r2SCAN gives rhombohedral strontium aluminum hafnium oxide (SrAl$_{2}$HfO$_{6}$) (R3, rhombohedral) a mean electron effective mass of 1.22 m_e.
PBEsol gives tetragonal rubidium potassium cadmium oxide (RbKCdO$_{2}$) (I4mm, tetragonal) a mean electron effective mass of 0.66 m_e.
LDA predicts that Ca2CdI2Br4 (C2/m) has a mean electron effective mass of 0.33 m_e.
HSE06 predicts that Cu2MgGeTe4 (I-42m) (remark: doubtful) has a mean electron effective mass of 0.30 m_e.
r2SCAN gives Al3PAs2 (P3m1) a mean electron effective mass of 0.32 m_e.
TASK gives RbZnAs (P-6m2) a mean electron effective mass of 0.11 m_e.
LDA+U predicts that tetragonal magnesium wolframate (MgWO$_{4}$) (I4$_{1}$/a, tetragonal) has a mean electron effective mass of 1.18 m_e.
HSE06 gives trigonal Al$_{6}$PAs$_{4}$Sb (P3m1, trigonal) a mean electron effective mass of 0.38 m_e.
PBEsol+D3(BJ) predicts that hexagonal barium aluminum indium oxide (BaAlInO$_{4}$) (P6$_{3}$, hexagonal) has a mean electron effective mass of 0.40 m_e.
r2SCAN+D4 gives orthorhombic MgCd$_{3}$S$_{2}$Te$_{2}$ (Amm2, orthorhombic) a mean electron effective mass of 0.15 m_e.
mBEEF predicts that tetragonal LiYO$_{2}$ has a mean electron effective mass of 0.52 m_e.
r2SCAN gives orthorhombic GaAl$_{2}$P$_{2}$Sb (Imm2, orthorhombic) a mean electron effective mass of 0.20 m_e.
HISS gives monoclinic aluminum indium gallium arsenide (AlIn$_{2}$Ga$_{2}$As$_{5}$) (Cm, monoclinic) a mean electron effective mass of 0.08 m_e.
LDA gives orthorhombic BaTeI (Immm, orthorhombic) a mean electron effective mass of 0.40 m_e.
rVV10 gives trigonal Hf$_{2}$PtSSe$_{5}$ (P3m1, trigonal) (remark: doubtful: the gap is so narrow that the bands may be inverted) a mean electron effective mass of 0.50 m_e.
MVS predicts that hexagonal TlBr$_{2}$I (P6$_{3}$/mmc, hexagonal) has a mean electron effective mass of 1.02 m_e.
GAM predicts that IrSiSe (P21/c) has a mean electron effective mass of 0.37 m_e.
vdW-DF3-opt1 gives cubic magnesium mercury oxide (Mg$_{3}$HgO$_{4}$) (P$\bar{4}$3m, cubic) a mean electron effective mass of 0.22 m_e.
LMBJ gives cubic intermetallic LiTaIrAl (F$\bar{4}$3m, cubic) a mean electron effective mass of 0.32 m_e.
MGGAC gives tetragonal lithium gallium diselenide (LiGaSe$_{2}$) (P$\bar{4}$m2, tetragonal) a mean electron effective mass of 0.23 m_e.
TASK gives BaSrCdAs2 (Cmc21) a mean electron effective mass of 0.23 m_e.
PBEsol predicts that tetragonal Al$_{2}$CS (I$\bar{4}$2d, tetragonal) has a mean electron effective mass of 0.32 m_e.
r2SCAN predicts that hexagonal BiTeF (P6$_{3}$mc, hexagonal) (remark: doubtful) has a mean electron effective mass of 0.30 m_e.
LDA gives trigonal magnesium mercury zinc sulfide (MgHgZn$_{2}$S$_{4}$) (P3m1, trigonal) a mean electron effective mass of 0.13 m_e.
HSE06 predicts that Ga3InP3Sb (Amm2) has a mean electron effective mass of 0.11 m_e.
PBEsol predicts that monoclinic Sb$_{2}$O$_{2}$S (C2/c, monoclinic) has a mean electron effective mass of 0.40 m_e.
TASK gives monoclinic lutetium silver selenide (LuAgSe$_{2}$) (P2/m, monoclinic) a mean electron effective mass of 0.27 m_e.
HLE17 gives RbKCaPbO4 (P2/m) a mean electron effective mass of 0.52 m_e.
PBEsol gives tetragonal Cs$_{4}$Sr$_{4}$P$_{2}$BiAs (I4mm, tetragonal) a mean electron effective mass of 0.21 m_e.
r2SCAN+D3(BJ) gives trigonal ZrSn$_{2}$S$_{5}$Se (P3m1, trigonal) a mean electron effective mass of 0.64 m_e.
MS2 predicts that Ag2TiF6 (P-31m) has a mean electron effective mass of 0.72 m_e.
r2SCAN gives triclinic ZnInGaSe$_{3}$Te (P1, triclinic) a mean electron effective mass of 0.16 m_e.